At the PET-OMat-S (machine-learned potential) level, the (101̄0) surface of trigonal Al₂Cu₃Pd₄ (space group P3̄m1, No. 164) (t_film = 10.9 Å) shows a surface energy σ of 1.61 J/m^2.